DFT results

Si: the Si(001) surface with 1 Cl and 2 F added, and 1 Si removed, structure e76881 / PBEsol / energy referenced to the starting point: 0.51 eV